Simulation summary

crystal & space group & system & functional & remark & apparent carrier density from the size of the mean Hall coefficient at 295 K [×10²² cm⁻³] & Hall mobility at 295 K per nm of mean free path [cm²/(V s)] \\
\hline
tin monophosphide (SnP) & I4mm, #107 & cell and coordinates from the r²SCAN meta-GGA & LAK + Boltzmann transport with a constant mean free path & the same calculation in r2SCAN missed its lab check; so anisotropic that a polycrystal's value can lie far from the mean & 2.19 & 2.23 \\
CrB-type strontium monogermanide & - & r²SCAN meta-GGA geometry, axes labelled b, a, c from longest to shortest & r2SCAN+SOC + Boltzmann transport with a constant mean free path & the same calculation in r2SCAN missed its lab check; so anisotropic that a polycrystal's value can lie far from the mean & 0.661 & 2.28 \\
La1 Sn2 & Cmmm, #65 & structure optimized with r2SCAN, axes chosen so that b > c > a & LAK + Boltzmann transport with a constant mean free path & the same calculation in r2SCAN missed its lab check & 2.66 & 1.18 \\
Ag2 Bi1 O3 & Pnna, #52 & r2SCAN-relaxed structure, a < b < c & LAK + Boltzmann transport with a constant mean free path & the same calculation in r2SCAN missed its lab check; its Fermi surface is small, so slight doping could change this greatly; so anisotropic that a polycrystal's value can lie far from the mean & 0.0396 & 8.11 \\
La1 Re2 Si2 & Imma, #74 & r2SCAN-relaxed structure, a < b < c & r2SCAN+SOC + Boltzmann transport with a constant mean free path & the same calculation in r2SCAN missed its lab check; so anisotropic that a polycrystal's value can lie far from the mean & 16.5 & 0.110 \\
Cu5Sn2Te7 & C2 & r2SCAN structure, axes b < c < a & LAK + Boltzmann transport with a constant mean free path & the same calculation in r2SCAN missed its lab check; without dispersion, so weakly bound layers or chains may lie too far apart & 0.375 & 3.79 \\
Ge4 Y3 & Cmcm, #63 & r2SCAN-relaxed structure, a < b < c & HSE06 + Boltzmann transport with a constant mean free path & the same calculation in r2SCAN missed its lab check & 0.913 & 2.35 \\
Nb₂CP MAX phase & - & cell and coordinates from the r²SCAN meta-GGA & r2SCAN + Boltzmann transport with a constant mean free path & this method missed its lab check & 5.16 & 0.973 \\
bcc calcium & - & cell and coordinates from the r²SCAN meta-GGA & LAK + Boltzmann transport with a constant mean free path & the same calculation in r2SCAN missed its lab check; the lattice has imaginary phonons at 295 K in one or more functionals & 4.81 & 1.21 \\
YIr2Si2 & I4/mmm & r2SCAN structure & LAK + Boltzmann transport with a constant mean free path & the same calculation in r2SCAN missed its lab check & 1.78 & 2.03 \\
Cd1 La4 Ru1 & F4̄3m, #216 & cell and coordinates from the r²SCAN meta-GGA & r2SCAN+SOC + Boltzmann transport with a constant mean free path & the same calculation in r2SCAN missed its lab check & 3.98 & 0.379 \\
In1 Ni2 Zr2 & P4/mbm, #127 & cell and coordinates from the r²SCAN meta-GGA & r2SCAN + Boltzmann transport with a constant mean free path & this method missed its lab check; so anisotropic that a polycrystal's value can lie far from the mean & 1.69 & 2.38 \\
yttrium dodecaboride (YB₁₂) & Fm3̄m, #225 & cell and coordinates from the r²SCAN meta-GGA & r2SCAN + Boltzmann transport with a constant mean free path & this method missed its lab check & 1.32 & 2.55 \\
Rh5 Zr3 & Cmcm, #63 & r²SCAN geometry, b < c < a setting & PBEsol + Boltzmann transport with a constant mean free path & the same calculation in r2SCAN missed its lab check & 13.5 & 0.183 \\
Ni7 Zr2 & C2/m, #12 & structure optimized with r2SCAN, axes chosen so that b > c > a & r2SCAN+SOC + Boltzmann transport with a constant mean free path & the same calculation in r2SCAN missed its lab check & 5.31 & 0.888 \\
half-Heusler MgCuSb & - & cell and coordinates from the r²SCAN meta-GGA & r2SCAN + Boltzmann transport with a constant mean free path & this method missed its lab check; the bands' parts of the mean Hall coefficient nearly cancel, so unequal scattering could change even its sign & 1.45 & 0.706 \\